Calculated properties

* ZnO (space group P63mc) doped with 1.2×10²¹ cm⁻³ Pb (2.78% of the Zn sublattice), neutral dopants arranged periodically, cell fixed to the undoped r2SCAN cell: r²SCAN (remark: not checked against measurements) mean Δa/a_0 (free cell) 0.514 %, strain along the c axis if the cell were allowed to relax 0.684 %, lattice strain ε_⊥c for an unconstrained cell 0.428 %, relative change in lattice parameter per unit dopant concentration 4.37 Å^3, calculated strain-induced band-gap shift (dopant lattice strain only) -0.026 eV
* GaP (space group P63mc), wurtzite structure, in tension along [0001], other stresses relaxed: r²SCAN tensile modulus at low strain 187 GPa
* orthorhombic Hf0.5Zr0.5O2 between TiN(111) electrodes with 5.6 more O per nm², O atom (bonded to 2 Hf at 2.01 to 2.63 Å, 1 Zr at 2.13 Å and 1 La at 2.26 Å; bonded to the added La; 4.0 Å into the orthorhombic Hf0.5Zr0.5O2 from the electrode's outer plane that the polarization points away from) at La on Zr's site (2.9 Å into the orthorhombic Hf0.5Zr0.5O2 from the electrode's outer plane that the polarization points away from) in a stack: LAK ΔSCF on r2SCAN geometries (remark: atoms' shifts narrowly missed their lab check; one small model of the interface; the oxide has a head-to-head domain wall; the oxide's binding energies are probably too high) O 1s XPS peak position in binding energy (E_F = 0, calibrated to one measured peak) 531.10 eV
* interstitial O near the interfaces of HfO2 over SiO2 on Si(110), 0.9 Å into the amorphous SiO2 from interface 3, the second interface of SiO2 with HfO2, bonded to 1 Hf + 1 O + 1 Si at charge 0, bonded to 1 Hf + 1 Si at charge -2, Fermi level at the VBM of Si, against O2 molecules: r²SCAN (remark: one site in one model; includes a wider rearrangement of the stack; not converged with the cell's size; not checked against measurements) E_form(q = -2) 0.20 eV
* cubic ScAl (space group Pm-3m), niobium diffusion via vacancies, Sc-site substitutional–vacancy pair, vacancy also on the Sc site: PBEsol on r2SCAN geometries (remark: not checked against measurements) solute–vacancy binding energy (positive = attractive) 0.16 eV
* w-AlN, carbon–beryllium complex (C_N–Be_Al), charge +1, spin 1/2, about Cs symmetry, nucleus: Al with 4 N at 1.87 to 2.02 Å, 3.0 Å from the atom with the most spin, mean of 2 alike: PBEsol on HSE06 geometries (remark: this charge is never the stable one; the isotropic part lacks core polarization) a_iso(²⁷Al) 33.3 MHz, b(²⁷Al) = (A_∥ − A_iso)/2 4.14 MHz
* fluorinated monoclinic HfO2(-111), with 18.3 F per nm², Si atom (bonded to 4 F) of intact adsorbed SiF4, coverage 0.76 per nm²: r2SCAN ΔSCF on r2SCAN+rVV10 geometries (remark: not checked against measurements; the surface is metastable, as it has a lower form) Si 2p3/2 binding energy shift relative to Si bonded to 4 F in gas-phase SiF4 -0.28 eV, initial-state term of ΔE_B(Si 2p3/2) relative to Si attached to 4 F in SiF4 gas 0.83 eV, final-state contribution to the Si 2p3/2 core-level shift relative to Si bonded to 4 F in gas-phase SiF4 -1.11 eV
* polar orthorhombic (Pca21) ZrO2 with uncompensated vacancies on 1.56% of the O sites, (111) film at -2% biaxial strain, Zr32O63 cell, uniform polarization reversal with oxygen crossing the cation planes, through Pbcm: r2SCAN+rVV10 transition-state cell volume normalized per cation site 32.40 Å^3, calculated VBM–CBM gap (at the transition state) 2.00 eV
* amorphous In-Ga-Zn-O (In:Ga:Zn = 1:4:1), Ga atom (bonded to 4 O at 1.83 to 1.91 Å), quenched structure 5, no defects: LAK on r2SCAN geometries (remark: such values missed their lab check; a learned potential made the glass; the sign means little, as η is near 1) C_Q(⁷¹Ga) -15.5 MHz
* gaseous RhCp(CO)(OH2), name: aqua(carbonyl)(cyclopentadienyl)rhodium: G0W0@ωB97X-D3(BJ)//ωB97X-D3(BJ) (remark: not checked against measurements) binding energy of occupied level 19 counted down from the HOMO, degenerate levels counted once 22.3 eV, binding energy of occupied level 20 counted down from the HOMO, degenerate levels counted once 26.7 eV, binding energy of occupied level 21 counted down from the HOMO, degenerate levels counted once 33.5 eV
* zircon (ZrSiO4), yttrium–phosphorus complex (Y_Zr–P_Si), charge 0, atom: O with 1 P at 1.53 Å, 1 Zr at 2.23 Å and 1 Y at 2.44 Å, 1.5 Å from the defect: r²SCAN ground-state partial charge on oxygen from Bader analysis -1.51 e, change in O Bader charge relative to the perfect crystal -0.03 e
* MgZnSe2 (space group P-4m2), Si on Mg's site, an ordered alloy: r2SCAN+rVV10 net atomic charge of Si from Bader analysis, defect charge state +2 2.14 e, net atomic charge of Si from Bader analysis, defect charge state 0 0.86 e
* interstitial N2 molecule in 1:2:1 amorphous In-Ga-Zn oxide (ratio In:Ga:Zn), mean over sites next to voids: r²SCAN (remark: a learned potential made the glass; not checked against measurements; a lower hop is often missed; one hop doesn't show how mobile it is) lowest E_m (single N2 hop, q = 0) 2.06 eV
* elementary step NH3(ad) → NH2(ad) + H(ad) on acac-modified Mo(110) (ligand density 1.7 nm⁻²), 1.75 nm² cell, acac: acetylacetonate: rev-vdW-DF2 (remark: not checked against measurements; the search may have missed a lower arrangement of the layer) reaction energy for separately adsorbed reactants and products -1.01 eV
* MFM capacitor at 0 V (ferroelectric: Pca21 Hf0.5Zr0.5O2 (001), both electrodes: Rh (001)), 8-cation-layer film, cation-ordered, fcc Rh electrodes strained to the film's lattice, monodomain, sharp interfaces, polarization referenced to the cubic fluorite phase: r2SCAN+rVV10 (remark: this method missed its lab check; the electrode is strained by up to 6.2%; an electrode reconstructed; includes any change in the interface's bonding) change in electron Schottky barrier height on polarization reversal (P away from minus toward the electrode) -0.68 eV, screening length λ_eff -0.048 Å
* gaseous Ru(C2H4)(CO)3, name: tricarbonyl(ethylene)ruthenium: binary-encounter-Bethe (BEB) theory on G0W0 levels//ωB97X-D3(BJ) (remark: not checked against measurements) total EI cross section (8 eV) 0.00465 Å², total EI cross section (10 eV) 0.616 Å², total EI cross section (12 eV) 1.63 Å², total EI cross section (15 eV) 3.29 Å², total EI cross section (20 eV) 7.34 Å², total EI cross section (30 eV) 13.7 Å²
* orthorhombic Si2N2O (space group Cmc21), vacancy–carbon complex (V_N–C_N), energetically preferred configuration in each charge state: HSE06 (remark: the pair may not be bound; the supercell may bias an open shell's anisotropy; not checked against measurements) CTL (-1/-2) referenced to the valence band edge, cell volume changed hydrostatically by -1.5% 4.498 eV, CTL (-1/-2) referenced to the valence band edge, cell volume changed hydrostatically by +1.5% 4.364 eV, defect level E(-1/-2) − E_v, (001) biaxial strain of -2% 4.547 eV, defect level E(-1/-2) − E_v, (001) biaxial strain of +2% 4.431 eV, Fermi level above E_V at which the stable charge state changes between -1 and -2, at -1% strain under uniaxial stress along [100] 4.466 eV, Fermi level above E_V at which the stable charge state changes between -1 and -2, at +1% strain under uniaxial stress along [100] 4.382 eV
* Si dangling bond (backed by three C) with added OH near the interface of SiO2 on the polar faces of 4H-SiC (model 3), 4H-SiC(0001) Si-face/SiO2, interface no. 1, 0.7 Å on the semiconductor side: r²SCAN (remark: one site in one model; the site was built around H, so may be tight; a lower structure may be missing; its depth differs with its charge; not checked against measurements) dissociation energy into the defect plus a free OH radical (positive if bound), charge 0 conserved 5.55 eV, binding energy (positive if bound) relative to a free OH radical (Fermi level at the VBM of 4H-SiC) 4.48 eV, binding energy (positive if bound) relative to a free OH radical (Fermi level at mid-gap of 4H-SiC) 5.55 eV, binding energy (positive if bound) relative to a free OH radical (Fermi level at the CBM of 4H-SiC) 5.38 eV
* the gas-phase dissociative ionization e⁻ + Cr(CO)5(PH3) → Cr(CO)5 + PH3⁺ + 2 e⁻: B2GP-PLYP-D3(BJ)//ωB97X-D3(BJ) (remark: not checked against measurements) 0 K thermochemical limit for the reaction 11.59 eV
* beta-Ga2O3 (space group C2/m), Ti on Ga's site next to a vacancy of O, on the Ga site with 6 O neighbours at a mean 2.00 Å and the O site with 4 Ga neighbours at a mean 2.01 Å, net spin 1 μB at charge +2 and 0 μB at charge +1, in a metastable form at charge +1: HISS (remark: one charge is never the lowest (negative U); it has rearranged away from the named sites; the pair isn't bound at some charges; from an extrapolated curve; such values missed their lab check) structural relaxation energy of the q = +1 state from the atomic positions of the q = +2 state 3.38 eV
* Al-for-Hf substitution in a monoclinic HfO2(010) stack with TiN(001) electrodes on both sides and 7.5 extra O per nm², in m-HfO2, 5.8 Å from the outermost atomic plane of the electrode at interface 1, coordinated by 7 O, 9.4×10¹³ cm⁻²: r²SCAN (remark: one site in one model; not checked against measurements) E_f at the electrode Fermi level, relative to fcc Al and hcp Hf 2.08 eV
* Cu_Si substitutional defect at the Σ3 (112)/[1-10] symmetric tilt GB in fluorite CoSi2, 0.96 solute atoms/nm²: r²SCAN min. Cu-Si interatomic distance, d_min 2.36 Å, min. Cu-Co interatomic distance, d_min 2.43 Å, Bader charge of the Cu solute 0.01 e, segregation-induced normal expansion of the grain boundary, relative to the undecorated boundary -0.02 Å
* interstitial O in the Pd(111) subsurface, least strongly bound atom of the O adlayer (10.1 nm⁻², 6 per cell), lowest-energy site at a depth of up to 2.15 Å, other adatoms remaining on the surface: rev-vdW-DF2 (remark: a host atom moved far off its site; metastable, as a structure with a displaced host atom lies lower) Δz of O from the topmost clean-surface atoms (positive outward) -0.49 Å, O–Pd NN distance 1.94 Å, shortest distance from this oxygen atom to another oxygen atom of the layer 2.60 Å, net charge on oxygen (Bader partitioning) -0.72 e
* amorphous InGaZnO4 surface carrying 6.9 × 10¹⁴ OH/cm², band of the O-H stretch of hydrogen-bonded OH bonded to In and Zn (one mode per cell) at the reacting site before the step O-H* + O-SiH2(NHtBu)* → (O)2SiH2* + tBuNH2 (earlier: SiH2(NHtBu)2 binds at O-H and loses NHtBu as tBuNH2), computational cell 1.2 nm² in area: rev-vdW-DF2 (remark: such values missed their lab check in r2SCAN+rVV10; one small patch, and a learned potential made the glass) ν̃_harm 3484 cm-1